1. Au$_{3}$Pt (C2/m, monoclinic): HSE06 (remark: without LO-TO splitting) top optical phonon 160 cm⁻¹